Computed values

O-adsorbed Pd(111) (θ = 5.1 O/nm², initially adsorbate-free surface), reaction 1/2 O2(g) → O(surface), 0.79 nm² surface cell / rev-vdW-DF2//r2SCAN+rVV10 (remark: r2SCAN+rVV10 missed its lab check; a rebuilt layer, which a real surface needn't reach; its electronic state is in doubt; r2SCAN+rVV10's magnetism here may be an artefact) / mean reaction energy (from zero up to this coverage) -1.29 eV / mean reaction energy (from 3.8 per nm² up to this coverage) -0.94 eV
I-covered ZrN(100) at a coverage of 9.5 I atoms/nm², starting from the clean surface, reaction HI(g) → I(surface) + 1/2 H2(g), 0.84 nm² surface cell / r2SCAN+rVV10 (remark: not checked against measurements) / mean reaction energy (from zero up to this coverage) -1.49 eV